interstitial H near the interface of nitrided SiO2 on 4H-SiC(11-20), 1.4 Å into the amorphous SiO2 from interface 1, bonded to 1 N at charge +1, bonded to 1 Si at charge -1 by hybrid DFT (HSE06) (remark: one site in one model; a metastable level; the H stays a proton, with its electrons on the stack's own atoms; this method missed its lab check; includes rebonding) => vertical (0 → -1) level relative to the valence band maximum of 4H-SiC 3.56 eV, Franck-Condon relaxation energy in charge state -1 after the vertical transition from 0 1.81 eV, vertical (-1 → 0) level relative to the valence band maximum of 4H-SiC -0.18 eV, Franck-Condon relaxation energy in charge state 0 after the vertical transition from -1 1.93 eV, total mass-weighted displacement, 0/-1 8.0 amu^½ Å